Task: estimate the r2SCAN result for the LiGaSn2P4 (001) surface [I-4, no. 82].
Answer: surface energy 0.78 J/m2

Task: estimate the r2SCAN result for the U2Os3Si (10-12) surface [P63/mmc, no. 194].
Answer: surface energy 2.07 J/m2

Q: What does r²SCAN+rVV10 give for the RbCdInBi2 (101) surface [P2/m, no. 10]?
A: The surface energy is 0.36 J/m2.

Task: estimate the r²SCAN+rVV10 result for the (111) surface of monoclinic TlGaSe2 [C2/c] (remark: perhaps lowered by a distortion).
Answer: surface energy 0.35 J/m2

Task: estimate the r²SCAN+rVV10 result for the SrAgCuSiSe4 (001) surface [I-4, no. 82] (remark: may be polar).
Answer: surface energy 0.69 J/m2

Task: estimate the r2SCAN result for the Lu2VMnC3 (001) surface [Cm, no. 8].
Answer: surface energy 1.69 J/m2

Task: estimate the r²SCAN+rVV10 result for the Fr3RaPt2PbSb3 (100) surface [Pm, no. 6] (remark: may be polar).
Answer: surface energy 0.34 J/m2

Q: What does r2SCAN give for the AgNiPd3Se4 (100) surface [P21, no. 4] (NSP calculation)?
A: The surface energy is 0.72 J/m2.

Q: What does r2SCAN give for the Ti3Fe3N (110) surface [Fd-3m, no. 227]?
A: The surface energy is 2.60 J/m2.

Q: What does r2SCAN give for the (110) surface of Ti3Mo13 [Amm2]?
A: The surface energy is 3.06 J/m2.

Q: What does r2SCAN give for the NaAgF2 (11-28) surface [P63/mmc, no. 194]?
A: The surface energy is 0.53 J/m2.

Q: What does r2SCAN give for the (100) surface of Li2MgZnP2 [P-4m2]?
A: The surface energy is 0.70 J/m2.

Task: estimate the r2SCAN result for the (111) surface of ZrFeCo4Al2 [P4/mmm].
Answer: surface energy 2.41 J/m2

Q: What does r2SCAN give for the YMgCu4 (110) surface [F-43m, no. 216]?
A: The surface energy is 1.55 J/m2.

Q: What does r2SCAN give for the CaLa2Te4 (001) surface [I-42d, no. 122]?
A: The surface energy is 0.52 J/m2.

Task: estimate the r2SCAN result for the LiLu(NO3)3Cl (100) surface [P1, no. 1].
Answer: surface energy 0.10 J/m2

Task: estimate the r²SCAN+rVV10 result for the (301) surface of Fr3KPt2BiSb3 [Pm] (remark: perhaps lowered by a distortion).
Answer: surface energy 0.36 J/m2

Q: What does r2SCAN give for the MgFe10V6O24 (001) surface [C2/m, no. 12]?
A: The surface energy is 0.69 J/m2.

Q: What does r2SCAN give for the ZnIr2W2O10 (111) surface [P42/mnm, no. 136] (remark: may be polar)?
A: The surface energy is 1.54 J/m2.

Q: What does r2SCAN give for the (101) surface of Li3Be2(PO4)F4 [I-4]?
A: The surface energy is 0.66 J/m2.

Q: What does r2SCAN give for the Cu3Au-type VPt3 (211) surface?
A: The surface energy is 2.23 J/m2.

Task: estimate the r2SCAN result for the LiTh3SbO5 (102) surface [P4/nmm, no. 129].
Answer: surface energy 1.10 J/m2

Task: estimate the r2SCAN result for the WRe (110) surface [Fd-3m, no. 227].
Answer: surface energy 3.24 J/m2

Q: What does r2SCAN give for the Cr3ZnN (111) surface [P-4m2, no. 115]?
A: The surface energy is 1.98 J/m2.